Calculated properties

Si (silicon), Y substitutional, charge 0, spin 1/2, about C1 symmetry, nucleus: Si with 4 Si at 2.34 to 2.36 Å, 5.27 Å from the atom with the most spin by DD-PBE0 on HSE06 geometries (remark: sensitive to the k-mesh; the isotropic part lacks core polarization) → isotropic hyperfine constant a(²⁹Si) -20.7 MHz, ²⁹Si anisotropic hyperfine parameter b (with A∥ = a + 2b) -3.37 MHz